Computed values

* indium copper iron selenide (InCuFe<sub>2</sub>Se<sub>4</sub>) (I-42m): DFT (PBEsol) calculated energy gap 0.00 eV